Compound; Symmetry; System; Method; Remark; Result
2H-tungsten disulphide; P63/mmc; +1.5% [11-20] uniaxial strain; r2SCAN+D3(BJ); -; "energy relative to the unstrained cell 2.870 meV/atom; uniaxial stress, positive in tension 3.437 GPa"
hexagonal Zr2N2Se; P63/mmc; +1% (0001) biaxial strain, out-of-plane dimension fixed; PET-OMAD-S+D3(BJ) (machine-learned potential); -; "energy relative to the unstrained cell 3.602 meV/atom; mean in-plane stress, positive in tension 3.909 GPa"
tetragonal YCo2P2; I4/mmm; under biaxial strain of -0.8% in the (100) plane; SevenNet-l3i5 (machine-learned potential); -; "energy relative to the unstrained cell 1.595 meV/atom; mean in-plane stress, positive in tension -2.333 GPa"
hexagonal nickel dioxide; P63mc; under biaxial strain of -1.5% in the (0001) plane; r2SCAN+D3(BJ); -; "energy relative to the unstrained cell 6.574 meV/atom; mean in-plane stress, positive in tension -7.302 GPa"
orthorhombic TiFe2Co2Au; Imm2; +2% (001) biaxial strain, out-of-plane dimension fixed; CHGNet 0.3.0 (machine-learned potential); -; "energy relative to the unstrained cell 9.518 meV/atom; mean in-plane stress, positive in tension 5.537 GPa"
tetragonal zirconium germanate; I41/a; under biaxial strain of +1.6% in the (100) plane; PBEsol; -; "energy relative to the unstrained cell 5.889 meV/atom; mean in-plane stress, positive in tension 5.526 GPa"
YBS3; C2/m; +1.5% biaxial strain in the (001) plane; PBEsol; -; "energy relative to the unstrained cell 3.254 meV/atom; mean in-plane stress, positive in tension 1.983 GPa"
tetragonal BaSrTe2; P4/mmm; -1% [001] uniaxial strain; PBEsol; -; "energy relative to the unstrained cell 1.080 meV/atom; uniaxial stress, positive in tension -0.856 GPa"
tetragonal TiGeO4; I-4m2; under biaxial strain of -2.4% in the (110) plane; r²SCAN; -; "energy relative to the unstrained cell 11.18 meV/atom; mean in-plane stress, positive in tension -6.890 GPa"
tetragonal FrCsAt2; P4/mmm; under biaxial strain of +1.6% in the (001) plane; PET-MAD-S 1.6 (machine-learned potential); -; "energy relative to the unstrained cell 1.428 meV/atom; mean in-plane stress, positive in tension 0.242 GPa"
cubic Ag3AsSe4; P-43m; under biaxial strain of -1.6% in the (111) plane; HISS; -; "energy relative to the unstrained cell 2.791 meV/atom; mean in-plane stress, positive in tension -1.067 GPa"
wurtzite ZnS; P63mc; -2.4% uniaxial strain along [11-20]; PET-OMAD-S (machine-learned potential); -; "energy relative to the unstrained cell 3.453 meV/atom; uniaxial stress, positive in tension -2.378 GPa"
orthorhombic InSbSe3; Cmc21; +3% uniaxial deformation along [100], cell otherwise fixed; r2SCAN+D3(BJ); -; "energy relative to the unstrained cell 6.720 meV/atom; uniaxial stress, positive in tension 2.593 GPa"
orthorhombic RuGa2; Fddd; under biaxial strain of +0.75% in the (001) plane; SCAN+rVV10; -; "energy relative to the unstrained cell 2.008 meV/atom; mean in-plane stress, positive in tension 2.357 GPa"
trigonal YScAlN3; P3m1; +1.6% [1-100] uniaxial strain; N12; -; "energy relative to the unstrained cell 2.236 meV/atom; uniaxial stress, positive in tension 4.173 GPa"
HgTe; F-43m; +1.2% biaxial strain in the (001) plane; Stillinger-Weber (force field); -; "energy relative to the unstrained cell 1.430 meV/atom; mean in-plane stress, positive in tension 0.562 GPa"
tetragonal B7NP6; I-4m2; -2.4% [001] uniaxial strain; r²SCAN; -; "energy relative to the unstrained cell 7.092 meV/atom; uniaxial stress, positive in tension -8.546 GPa"
triclinic copper metavanadate; P-1; -0.5% [001] uniaxial strain; MACE-MPA-0+D3(BJ) (machine-learned potential); -; "energy relative to the unstrained cell 0.066 meV/atom; uniaxial stress, positive in tension -0.300 GPa"
ZrS2; R-3m; +3% biaxial strain in the (0001) plane, other dimensions held; vdW-DF2; -; "energy relative to the unstrained cell 19.64 meV/atom; mean in-plane stress, positive in tension 3.881 GPa"
tetragonal yttrium orthovanadate; I41/amd; +3% shear, axes [001] and [100]; MACE-MPA-0+D3(BJ) (machine-learned potential); -; "energy relative to the unstrained cell 1.545 meV/atom; shear stress 1.187 GPa"
monoclinic CaSbO2Cl; P21/m; under biaxial strain of +2% in the (001) plane; PBEsol+D3(BJ); -; "energy relative to the unstrained cell 3.976 meV/atom; mean in-plane stress, positive in tension 1.894 GPa"
rock-salt BaO; Fm-3m; +2.4% biaxial strain in the (001) plane; rigid-ion Morse (force field); -; "energy relative to the unstrained cell 10.21 meV/atom; mean in-plane stress, positive in tension 3.059 GPa"
cubic YbNi4Cd; F-43m; under biaxial strain of -1% in the (111) plane; SevenNet-0 (machine-learned potential); -; "energy relative to the unstrained cell 1.865 meV/atom; mean in-plane stress, positive in tension -2.215 GPa"
rhombohedral BaPdCuGa; R3m; under biaxial strain of -1.5% in the (0001) plane; TM; doubtful; energy relative to the unstrained cell 6.319 meV/atom